DFT results

Task: estimate the r2SCAN+SOC result for monoclinic CdAu2Ag6Zn3 (#12) (remark: doubtful: it includes the strain energy of another functional's geometry).
Answer: alloy formation enthalpy from the P4/mmm parent compounds AuAg2Zn and CdAg2Zn 3.167 meV per atom